First-principles data

Within PET-MAD-S 1.6+D3(BJ) (machine-learned potential), CdBe3S3Se (P3m1) is found to have a compression modulus of 79 GPa.

When CdSc2S4 (spinel, Fd-3m) is measured, the band gap is 2.3 eV. CdSc$_2$S$_4$ (Ama2) was studied in HSE06, where its theoretical VBM–CBM gap equals 2.9 eV.

As measured, ZnS (cubic, F-43m) has a shear modulus of 33 GPa (293 K, polycrystal average from single-crystal data). As measured, ZnS (phase not stated) has a Young's modulus of 75 GPa (CVD material). Within SevenNet-l3i5+D3(BJ) (machine-learned potential), 6H-zinc(II) sulfide (P63mc (form 2) before relaxation) is found to have an arithmetic mean of the Voigt and Reuss shear moduli of 29.33 GPa, a polycrystalline Young's modulus (Hill) of 78.01 GPa, an elastic tensor component C$_{11}$ of 118.3 GPa, an elastic tensor component C$_{12}$ of 62.42 GPa, an elastic tensor component C$_{13}$ of 47.82 GPa and an elastic tensor component C$_{33}$ of 135.0 GPa.

A sheet of TaRe2S5Se (+1.2% uniaxial strain in its plane, at right angles to a shortest lattice vector) was studied in PBE (remark: doubtful), where its workfunction equals 4.6 eV.

AuCr2RuO4 (C2/m) was studied in MACE-MPA-0 (machine-learned potential) (remark: not the ground state), where its mean atomic volume equals 12 A^3/atom.

Within PET-OMat-S (machine-learned potential), indium gallium aluminum antimonide (InGaAl2Sb4) (Cm) is found to have an arithmetic mean of the Voigt and Reuss shear moduli of 24.36 GPa, a polycrystalline Young's modulus (Hill) of 61.69 GPa, a Voigt-Reuss-Hill Poisson ratio ν$_{VRH}$ of 0.266, an empirical-model Hv of 3.678 GPa, a polycrystalline longitudinal sound velocity of 4.011 km s⁻¹ and a polycrystalline transverse sound velocity of 2.263 km s⁻¹.

Within PET-OMAD-S (machine-learned potential), HfZrTiN$_3$ (P3m1) (+3% (0001) biaxial strain) is found to have a total energy per atom referenced to zero strain of 21.95 meV atom⁻¹ and an average in-plane stress (tensile positive) of 10.76 GPa.

In4PAs3 (Pmm2) was studied in optB88-vdW, where its theoretical VBM–CBM gap equals 0.0 eV.